Computed values

With r2SCAN, we obtain for Pd4Fe3Pt5Co4Ni4 (I4mm, #107) (remark: doubtful: it includes the strain energy of another functional's geometry) a mixing energy relative to PdFe2CoNi and PdPt2CoNi in the P4mm structure of 14.02 meV per atom.